With rev-vdW-DF2, we obtain for breakdown of CHCCH already adsorbed on rhodium (100) into CHC* and CH* (remark: not checked against measurements) a reaction energy (each species adsorbed separately) of -0.73 eV.
Calculations on the reaction SH* → S* + H* (decomposition of an adsorbed fragment; the group's H moves to a surface As atom that is three or more bonds from its site, and its S atom bonds to a surface Ga atom that is two bonds from its site) at a threefold atom at the trench's edge and the dimer atom that it bears (Ga-SH and As-H) on β2(2×4) GaAs (001) slab with an otherwise bare surface (2.55 nm² simulation cell) with ωB97M-V//r²SCAN+rVV10 (remark: not checked against measurements) yield a reaction energy of 0.78 eV.
With rev-vdW-DF2//r²SCAN+rVV10, we obtain for the etch step (*GeF)(*Si)2SiF + F2(g) → (*GeF)(*Si)SiF2 + *SiF (F2 breaking the Si-Si back bond) on (100)-oriented Si0.5Ge0.5 with a 2×1 surface whose dimer atoms each carry one F (Si site with initial bond lengths Si–F 1.59 Å, Si–Si 2.35 and 2.35 Å, Si–Ge 2.47 Å, cleavage of the 2.35 Å bond, 1.22 nm² surface cell) (remark: not checked against measurements; one random arrangement of the alloy) a reaction energy (from the separated reactants to the product) of -6.95 eV.
Calculations on the reaction CO2* → CO* + O* on Al-terminated D023-ZrAl3(110) with RPBE//rev-vdW-DF2 (remark: not checked against measurements) yield a reaction energy (each species adsorbed separately) of -1.13 eV.
With optB88-vdW//rev-vdW-DF2, we obtain for the reaction CH3C(O)CHCCH2* → CH2CCHC(CH2)O* + H* on Al/Ru-terminated RuAl(110) (remark: not checked against measurements) a reaction energy (each species adsorbed separately) of -0.06 eV.
Calculations on the reaction HCOOH* → CHOH* + O* on Mo(110) precovered with 7.1 CO per nm² (1.12 nm² cell) with rev-vdW-DF2 (remark: not checked against measurements) yield a reaction energy (each species adsorbed separately) of -1.01 eV.
Calculations on the reaction Si-Si + HCl → Si-Cl + H-Si of one molecule with one Si-Si bond in amorphous Si44O66 (SiOₓ, x = 1.5) (one 2.42 Å Si–Si bond chosen for a low-energy product, attacked Si bonded to 2 O and 2 Si, leaving Si bonded to 2 O and 2 Si at 102°, 111° and 117° to the bond) with r²SCAN on r²SCAN+rVV10 geometries (remark: the same calculation in r2SCAN+rVV10 missed its lab check on reaction energies; the glass is a bond-switching model) yield a reaction energy (from the free gas and the empty glass, negative if favourable) of -0.88 eV.
With rev-vdW-DF2 on r²SCAN+rVV10 geometries, we obtain for the reaction Si-O + HBr → Si-Br + H-O of one molecule with one Si-O bond in fluorinated silicate glass (SiOF) containing 7 at.% F (Si36F8O68 cell) (arithmetic mean across 3 typical bonds) (remark: the same calculation in r2SCAN+rVV10 missed its lab check on reaction energies; the glass is a bond-switching model; at some sites the attacked bond doesn't fully break) a reaction energy (from the free gas and the empty glass, negative if favourable) of 1.09 eV.